{"formula": "Ti2Pt2Pd", "sg": "P4/mbm", "case": "Ir substituting for Pt, 1 in 12", "xc": "r2SCAN", "substitution energy [eV]": 0.17}
{"formula": "Zn2Cd3MgO6", "sg": "Pm", "case": "iron substitutional on zinc (site 1 of 2), 1 in 4", "xc": "r2SCAN", "substitution energy [eV]": 0.41}
{"formula": "Sc2RuAgC", "sg": "P4/mmm", "case": "Fe substituting for Ru, 1 in 6", "xc": "r2SCAN+rVV10", "remark": "doubtful", "substitution energy [eV]": 0.55}
{"formula": "Pt3Cu2Al3", "sg": "P4mm", "case": "Au substituting for Cu (next to 8 Al and 4 Pt), 1 in 8", "xc": "HSE06", "substitution energy [eV]": -0.37}
{"formula": "TiHfSe4", "sg": "P2/m", "case": "antimony substitutional on titanium, 1 in 4", "xc": "r2SCAN+D3(BJ)", "substitution energy [eV]": 3.58}
{"formula": "gamma′-Co3Ta", "case": "tungsten substitutional on tantalum, 1 in 8", "xc": "HSE06", "substitution energy [eV]": 1.29}
{"formula": "BiMoTi4", "sg": "C2/m", "case": "antimony substitutional on bismuth, 1 in 6", "xc": "r2SCAN", "substitution energy [eV]": -0.96}
{"formula": "Mo3Se4", "sg": "R-3", "case": "Te substituting for Se (3-fold site), 1 in 16", "xc": "PET-OMat-S (machine-learned potential)", "substitution energy [eV]": 0.49}
{"formula": "Ru7Sc4Ge6", "sg": "Im-3m", "case": "bismuth substitutional on germanium, 1 in 12", "xc": "PET-OMAD-S (machine-learned potential)", "substitution energy [eV]": 1.21}
{"formula": "AlZn2Au2", "sg": "P2/c", "case": "germanium substitutional on aluminum, 1 in 6", "xc": "r2SCAN", "substitution energy [eV]": 1.09}
{"formula": "chalcopyrite cadmium germanium phosphide", "case": "selenium substitutional on phosphorus, 1 in 16", "xc": "r2SCAN+rVV10", "substitution energy [eV]": 0.43}
{"formula": "Sn2Si3", "sg": "I-4m2", "case": "bismuth substitutional on tin (site 2 of 3), 1 in 12", "xc": "MACE-MPA-0 (machine-learned potential)", "substitution energy [eV]": 0.62}